Simulation summary

Task: estimate the r2SCAN+rVV10 result for I$_6$K$_3$NaTl$_2$ [C2/m, No. 12].
Answer: formation energy -1.31 eV/atom

Q: What does r²SCAN give for B$_4$LaMn [Pbam, No. 55]?
A: The bulk modulus is 156 GPa.

Task: estimate the r²SCAN result for BaCa$_2$ [Fd-3m, No. 227].
Answer: formation energy 0.01 eV/atom

Q: What does r²SCAN give for AlSn$_3$Zr$_{12}$ [P4/mmm, No. 123]?
A: The elastic constant (C11) is 128 GPa, the elastic constant (C12) is 92.1 GPa, the elastic constant (C13) is 91.9 GPa, the elastic constant (C33) is 131 GPa, the elastic constant (C44) is 75.8 GPa and the elastic constant (C66) is 78.8 GPa.

Q: What does r²SCAN give for Au$_3$BaLa [Cmcm, No. 63]?
A: The interband ε2 (0.5 eV) is 49, the interband ε2 (0.75 eV) is 34, the interband ε2 (1 eV) is 31, the interband ε2 (1.25 eV) is 25, the interband ε2 (1.5 eV) is 19 and the interband ε2 (2 eV) is 11.

Task: estimate the r²SCAN result for Ga$_2$NiTi$_6$ [P-62m, No. 189].
Answer: resistivity times mean free path along worst axis 46.8 ×10⁻¹⁶ Ω m²

Q: What does r2SCAN+U give for AgNiO$_8$Tc$_2$ [C2/m, No. 12]?
A: The field gradient Vzz (Tc) is -5.17 ×10²¹ V/m², the field gradient's asymmetry (Tc) is 0.73, the quadrupole coupling size (Tc) is 16.1 MHz and the highest NQR line (Tc) is 2.57 MHz.

Q: What does r²SCAN give for AlGePt$_4$Sc$_2$ [Amm2, No. 38]?
A: The states at the Fermi level is 0.28 per eV per atom.

Q: What does r²SCAN give for Ba3CuIn2 [C2/c]?
A: The electrons per atom (filled shells, Ba 5p) is 6.0, the band centre from the Fermi level (filled shells, Ba 5p) is -14.35 eV, the electrons per atom (filled shells, Cu 3d) is 9.8, the band centre from the Fermi level (filled shells, Cu 3d) is -2.74 eV, the electrons per atom (filled shells, In 5s) is 1.5 and the band centre from the Fermi level (filled shells, In 5s) is -5.30 eV.

Q: What does r²SCAN give for Pb2MnSbO8 [C2/m]?
A: The mean Bader basin volume (Pb) is 13.5 Å³, the mean Bader basin volume (Mn) is 8.4 Å³, the mean Bader basin volume (Sb) is 9.3 Å³ and the mean Bader basin volume (O) is 13.2 Å³.

Task: estimate the r2SCAN+rVV10 result for Eu$_3$InO [Pm-3m, No. 221].
Answer: electrons per atom (filled shells, Eu 5d) 1.4, band centre from the Fermi level (filled shells, Eu 5d) -2.14 eV, electrons per atom (filled shells, Eu 4f) 6.8, band centre from the Fermi level (filled shells, Eu 4f) -0.36 eV, electrons per atom (filled shells, In 5s) 1.1 and band centre from the Fermi level (filled shells, In 5s) -5.10 eV

Q: What does r²SCAN give for AlAsSZn [R3m, No. 160]?
A: The quadrupole coupling size (Al) is 4.92 MHz, the highest NQR line (Al) is 1.48 MHz, the field gradient Vzz (As) is 2.21 ×10²¹ V/m², the field gradient's asymmetry (As) is 0.00, the quadrupole coupling size (As) is 16.6 MHz and the highest NQR line (As) is 8.30 MHz.

Task: estimate the r²SCAN result for 2H-AgInO$_2$.
Answer: electron mass (in the ab plane) 0.37 m_e and electron mass (along c) 0.27 m_e

Task: estimate the r²SCAN result for IrSrTi [P4/nmm, No. 129].
Answer: mean Bader charge (Sr) 1.25 e, mean Bader charge (Ti) 1.36 e and mean Bader charge (Ir) -2.61 e

Q: What does r²SCAN give for V6CrSi [Pm-3]?
A: The magnetisation is 0.020 T and the spin polarisation at Fermi level is 6 %.

Task: estimate the r²SCAN result for CuSc$_4$Zn [P4/mmm, No. 123].
Answer: resistivity times mean free path along worst axis 24.0 ×10⁻¹⁶ Ω m² and spin polarisation of current -20 %

Q: What does r2SCAN+U shifted to the HSE06 gap give for TlAc2CoO6 [P4mm]?
A: The refractive index at 589 nm (across c) is 2.33 and the refractive index at 589 nm (along c) is 2.31.

Q: What does r²SCAN give for Y2Pt3Al4Si [P-4m2]?
A: The formation energy is -1.04 eV/atom.

Q: What does r²SCAN give for HfPd6Sb [P4/mmm]?
A: The electrons per atom (filled shells, Hf 5d) is 2.7, the band centre from the Fermi level (filled shells, Hf 5d) is -3.49 eV, the electrons per atom (filled shells, Pd 4d) is 9.3, the band centre from the Fermi level (filled shells, Pd 4d) is -3.27 eV, the electrons per atom (filled shells, Sb 5s) is 1.6 and the band centre from the Fermi level (filled shells, Sb 5s) is -10.15 eV.

Q: What does r²SCAN give for C$_2$Sb$_3$Sc$_7$ [Cmmm, No. 65]?
A: The resistivity times mean free path along worst axis is 86.9 ×10⁻¹⁶ Ω m².

Task: estimate the r2SCAN+rVV10 result for AgCrO$_4$ [P2$_1$/c, No. 14].
Answer: largest spin moment within a sphere 0.35 μB

Task: estimate the r²SCAN result for Cu$_2$IrZn$_6$ [P-3m1, No. 164].
Answer: interband ε2 (0.5 eV) 32, interband ε2 (0.75 eV) 38, interband ε2 (1 eV) 24, interband ε2 (1.25 eV) 23, interband ε2 (1.5 eV) 29 and interband ε2 (2 eV) 21

Q: What does r²SCAN give for Cs$_2$F$_{12}$Hg$_3$Y [R-3m, No. 166]?
A: The permittivity at 633 nm (ε1) is 2.1 and the permittivity at 633 nm (ε2) is 0.12.

Q: What does r²SCAN give for BaInIr [C2/m, No. 12]?
A: The reflectance (450 nm) is 42 %, the reflectance (550 nm) is 41 %, the reflectance (633 nm) is 45 % and the reflectance (650 nm) is 46 %.

Q: What does r2SCAN+rVV10 give for Cl$_6$K$_2$S [Fm-3m, No. 225]?
A: The formation energy is -1.25 eV/atom.

Task: estimate the r²SCAN result for Mn4NiAuN2 [P-6m2].
Answer: magnetic moment 0.00 μB/atom

Q: What does r²SCAN give for IrNbTa$_{14}$ [Cmmm, No. 65]?
A: The permittivity at 633 nm (ε1) is -3.3 and the permittivity at 633 nm (ε2) is 17.

Task: estimate the r2SCAN+U result for La3UO7 [Cmcm].
Answer: volume 16.3 Å³/atom

Q: What does r2SCAN+rVV10 give for Ba6P3Br2Cl [P-3m1]?
A: The mean Bader basin volume (Ba) is 29.9 Å³, the mean Bader basin volume (P) is 43.4 Å³, the mean Bader basin volume (Br) is 43.9 Å³ and the mean Bader basin volume (Cl) is 36.7 Å³.

Task: estimate the r2SCAN+rVV10 result for AsBiSr [P2$_1$/m, No. 11].
Answer: nearest neighbours (As–As) 2.57 Å, nearest neighbours (Bi–Bi) 3.06 Å and nearest neighbours (Sr–As) 3.31 Å

Task: estimate the r²SCAN result for PtRh$_3$Sn$_4$Sr$_2$ [P-4m2, No. 115].
Answer: formation energy -0.70 eV/atom

Q: What does HSE06 give for Pb6Sb2O13 [Imm2]?
A: The calculated band gap is 2.24 eV.